compound, system, method, remark, maximum displacement d_max of La from its ideal site [Å], maximum displacement d_max of O from its ideal site [Å]
rutile-type TiO2 with 2 substitutional La on the Ti sublattice and 1 vacancy on the O sublattice per 16-formula-unit cell, "lowest arrangement found, stress-free, space group P1", r2SCAN+rVV10, not checked against measurements; the rutile cell is partly reconstructed; the rutile cell can't hold a distortion that may lower it; another form of the cell is lower in this method, 0.28, 0.56